First-principles data

* Sn₂Co₆V₅Sc₂Sb₅ (I-4m2): DFT (r2SCAN) (remark: the magnetic order is undecided) site magnetic moment (max.) 1.45 μB, net magnetization 0.06 T, magnitude of the spin polarisation P at the Fermi energy 79 %, lowest energy among non-FM spin configurations, referenced to FM 0.0 meV per magnetic atom